## the MnP-type NiSi(010) / 12.3 N atoms per nm² / MnP-type NiSi(010) junction, listed from the bottom up, close-packed rows parallel
LAK + Landauer transport results
remark: the same calculation in r2SCAN missed its lab check on sharp joins of pure metals; an idealized interface; a lower structure may exist
specific resistance: 5.45 fΩ m²
mean electron reflection probability: 75.1 %
Landauer conductance per area: 0.1379 ×10¹⁵ S/m²